Computed values

crystal, symmetry, expt., functional, result
Rb2CuAsO4, P21/m, -, r²SCAN shifted to the HSE06 gap, refractive index at 589 nm for light polarized at 13° to a 1.69; RI at 589 nm (22° from the c axis) 1.70; refractive index at 589 nm for light polarized along b 1.77
C6H20N4Si, P-1, -, r²SCAN+rVV10 shifted to the HSE06 gap, RI at 589 nm (34° from the c axis) 1.57; refractive index at 589 nm for light polarized at 46° to a 1.59; 589 nm refractive index along an indicatrix axis inclined at 34° to b 1.60
KBaCuBr4, P21/m, -, r²SCAN+rVV10 shifted to the HSE06 gap, refractive index at 589 nm for light polarized along b 1.83; RI at 589 nm (39° from the c axis) 1.86; refractive index at 589 nm for light polarized at 20° to a 1.87
LaSb3Se6, P21/m, -, r²SCAN+rVV10 shifted to the HSE06 gap, RI at 589 nm (29° from the c axis) 3.91; refractive index at 589 nm for light polarized at 43° to a 4.16; refractive index at 589 nm for light polarized along b 4.46
Sr4TiMo3O12, P2/m, -, r²SCAN+U shifted to the HSE06 gap, RI at 589 nm (41° from the c axis) 1.23; refractive index at 589 nm for light polarized at 41° to a 2.46; refractive index at 589 nm for light polarized along b 2.62
InCr5Se8, C2/m, -, r²SCAN shifted to the HSE06 gap, RI at 589 nm (18° from the c axis) 3.09; refractive index at 589 nm for light polarized along b 3.56; refractive index at 589 nm for light polarized at 33° to a 3.97
K3AuO2, P42/mnm, -, r²SCAN shifted to the HSE06 gap, refractive index perpendicular to the c axis at 589 nm 1.90; index of refraction for c-polarized light (589 nm) 1.82
silicon clathrate IV, -, "Si (Fd-3m): refractive index 3.49 (median index), refractive index 3.49 (average index)", r²SCAN shifted to the HSE06 gap, refractive index perpendicular to the c axis at 589 nm 3.47; index of refraction for c-polarized light (589 nm) 3.42
SrCaPCl, P3m1, -, r²SCAN+rVV10 shifted to the HSE06 gap, refractive index perpendicular to the c axis at 589 nm 2.36; index of refraction for c-polarized light (589 nm) 2.24
ZrBr2Cl6, C2/c, -, r²SCAN+rVV10 shifted to the HSE06 gap, 589 nm index of refraction with vibration direction approximately normal to (100) 1.79; refractive index at 589 nm for light polarized along b 2.14; RI at 589 nm (3° from the c axis) 2.22
PrBr2, R3m, -, r²SCAN+rVV10 shifted to the HSE06 gap, refractive index perpendicular to the c axis at 589 nm 2.91; index of refraction for c-polarized light (589 nm) 2.14
AgCu2RuF8, P-1, -, r²SCAN shifted to the HSE06 gap, RI at 589 nm (20° from the c axis) 2.42; 589 nm refractive index along an indicatrix axis inclined at 40° to b 2.88; refractive index at 589 nm for light polarized at 47° to a 4.87
CsSrAsCl6, P312, -, r²SCAN+rVV10 shifted to the HSE06 gap, refractive index perpendicular to the c axis at 589 nm 1.84; index of refraction for c-polarized light (589 nm) 1.83
Li2MnIrO6, C2, -, r²SCAN+U shifted to the HSE06 gap, "refractive index (589 nm, nearly ⊥ ab plane) 2.89; refractive index at 589 nm for light polarized along b 2.87; refractive index at 589 nm for light polarized at 3° to a 3.10"
C5H12Cl2N4OZn, P-1, -, r²SCAN+rVV10 shifted to the HSE06 gap, refractive index at 589 nm for light polarized at 25° to a 1.57; RI at 589 nm (37° from the c axis) 1.72; 589 nm refractive index along an indicatrix axis inclined at 32° to b 1.74
Ag3Bi3SnS8, R-3m, -, r²SCAN shifted to the HSE06 gap, refractive index perpendicular to the c axis at 589 nm 4.40; index of refraction for c-polarized light (589 nm) 3.92
Rb2Ni2TeO6, C2/m, -, r²SCAN+U shifted to the HSE06 gap, refractive index n for 589 nm light polarised normal to (001) 1.80; refractive index na at 589 nm 1.89; refractive index at 589 nm for light polarized along b 1.89
Nb2Ir2InSb, I-42d, -, r²SCAN shifted to the HSE06 gap, refractive index perpendicular to the c axis at 589 nm 5.76; index of refraction for c-polarized light (589 nm) 6.02
Rb3BiSb2O6, P-3m1, -, r²SCAN shifted to the HSE06 gap + spin-orbit coupling, refractive index perpendicular to the c axis at 589 nm 2.38; index of refraction for c-polarized light (589 nm) 2.16
delta-gallium selenide, -, "GaSe (phase not stated): refractive index 2.9 (single crystal, at 1152.3 nm, in the basal plane), refractive index 2.46 (single crystal, at 3000 nm, along c)", r²SCAN+rVV10 shifted to the HSE06 gap, refractive index perpendicular to the c axis at 589 nm 2.89; index of refraction for c-polarized light (589 nm) 2.92
La3MnGaSe7, P63, -, r²SCAN+rVV10 shifted to the HSE06 gap, refractive index perpendicular to the c axis at 589 nm 2.90; index of refraction for c-polarized light (589 nm) 2.91
yttrium orthoaluminate, Pnma, "refractive index 1.938 (orthorhombic, single crystal, at 589 nm, birefringent), refractive index 1.95 (298 K, Ce-activated)", r²SCAN shifted to the HSE06 gap, refractive index na at 589 nm 1.92; refractive index at 589 nm for light polarized along b 1.90; index of refraction for c-polarized light (589 nm) 1.93
Rb2PaS3, C2/m, -, r²SCAN+rVV10 shifted to the HSE06 gap, refractive index n for 589 nm light polarised normal to (001) 2.05; refractive index at 589 nm for light polarized along b 2.12; refractive index na at 589 nm 2.13
plutonium trifluoride, P63/mmc, "PuF3 (P-3c1): refractive index 1.684 (at 589 nm, in the basal plane), refractive index 1.685 (at 589 nm, along c)", r²SCAN shifted to the HSE06 gap, refractive index perpendicular to the c axis at 589 nm 1.69; index of refraction for c-polarized light (589 nm) 1.72
Cs2Ni3F8, C2/m, -, r²SCAN+U shifted to the HSE06 gap, index of refraction for 589 nm light polarized perpendicular to the bc-plane 1.50; index of refraction for c-polarized light (589 nm) 1.51; refractive index at 589 nm for light polarized along b 1.52
CrSbSe3, P21/m, -, r²SCAN+rVV10 shifted to the HSE06 gap, "refractive index (589 nm, nearly ⊥ ab plane) 3.69; refractive index at 589 nm for light polarized along b 3.96; refractive index at 589 nm for light polarized at 7° to a 4.16"
Rb3Tl2PuO6, C2/m, -, r²SCAN shifted to the HSE06 gap, refractive index n for 589 nm light polarised normal to (001) 2.14; refractive index na at 589 nm 2.24; refractive index at 589 nm for light polarized along b 2.32
La2YScO6, P21/c, -, r²SCAN shifted to the HSE06 gap, refractive index n for 589 nm light polarised normal to (001) 2.01; refractive index at 589 nm for light polarized along b 2.04; refractive index na at 589 nm 2.06
RbNaSeO4, P63, -, r²SCAN shifted to the HSE06 gap, refractive index perpendicular to the c axis at 589 nm 1.55; index of refraction for c-polarized light (589 nm) 1.54
Rb2BO2(OH), Pnma, -, r²SCAN shifted to the HSE06 gap, refractive index na at 589 nm 1.57; refractive index at 589 nm for light polarized along b 1.53; index of refraction for c-polarized light (589 nm) 1.58
YBi2NpO8, Cmmm, -, r²SCAN shifted to the HSE06 gap, refractive index na at 589 nm 2.59; refractive index at 589 nm for light polarized along b 2.53; index of refraction for c-polarized light (589 nm) 2.44
YBi15Ti12O48, P1, -, r²SCAN shifted to the HSE06 gap, "refractive index at 589 nm for light polarized at 5° to a 2.42; refractive index (589 nm, nearly ⊥ ab plane) 2.43; refractive index at 589 nm for light polarized along b 2.48"